We ran r²SCAN on an O vacancy holding one H in amorphous In-Ga-Mg oxide (In:Ga:Mg = 1:1:1) (mean over sites) (remark: a learned potential made the glass; not checked against measurements) and found that its ΔE$_{fill}$ per H from H$_{2}$ gas, empty vacancy q = 0, filled vacancy q = +1, E$_{F}$ at CBM (negative = energetically favourable) is -0.05 eV and its ΔE$_{fill}$ per H from H$_{2}$ gas, empty vacancy q = +2, filled vacancy q = +1, E$_{F}$ at CBM (negative = energetically favourable) is -0.80 eV.
When single hydrogen atom at an oxygen vacancy site in amorphous Ga-Sn-Zn oxide, cation ratio Ga:Sn:Zn = 1:2:4 (site average) is calculated with HSE (remark: a learned potential made the glass; not checked against measurements), the ΔE$_{fill}$ per H from H$_{2}$ gas, empty vacancy q = 0, filled vacancy q = +1, E$_{F}$ at CBM (negative = energetically favourable) is -0.46 eV and the ΔE$_{fill}$ per H from H$_{2}$ gas, empty vacancy q = +2, filled vacancy q = +1, E$_{F}$ at CBM (negative = energetically favourable) is -0.89 eV.
When an O vacancy holding two H in amorphous In-Ga-Zn oxide (In:Ga:Zn = 1:1:2) (site average) is calculated with HSE (remark: a learned potential made the glass; not checked against measurements), the ΔE$_{fill}$ per H from H$_{2}$ gas, empty vacancy q = +2, filled vacancy q = 0, E$_{F}$ at CBM (negative = energetically favourable) is -0.14 eV.